hydroxylated (101) face of α-cristobalite SiO<sub>2</sub> with 4.9 OH nm⁻² present as single silanols, band of the O-H stretch of weakly hydrogen-bonded OH bonded to Si (the lower in wavenumber of 2 such; one mode per cell) at the reacting site before the step O-H* + Hf(MeCp)2Me(OMe) → O-Hf(MeCp)2(OMe)* + CH4, cell area 1.6 nm²
functional: DFT-PBEsol
remark: not checked against measurements; rough, from few k-points
integrated IR absorption intensity per cell, summed over both in-plane polarisations: 540 km/mol

hydroxylated alpha-Al<sub>2</sub>O<sub>3</sub> (0001) carrying 15.3 × 10¹⁴ bridging OH/cm², band of the antisymmetric deformation of CH3 bonded to Al (4 modes per cell) at the reacting site after the step O-SiMe3* + AlMe3 → O-AlMe2* + SiMe4 (earlier: SiMe3(NMe2) binds at O-H and loses NMe2 as HNMe2), cell area 1.4 nm²
functional: DFT-PBEsol
remark: not checked against measurements; the product may have lower forms; rough, from few k-points
integrated IR absorption intensity per cell, summed over both in-plane polarisations: 2.8 km/mol